[PBEsol] tantalum(III) nitride in P-6m2, along: 0 0 1: peak tensile stress σ_max of the ideal crystal = 104.5 GPa, tensile strain at maximum stress = 22 %
[r²SCAN] NiCr2GeO6 in R3, along: 0 0 1: peak tensile stress σ_max of the ideal crystal = 45.6 GPa, tensile strain at maximum stress = 18 %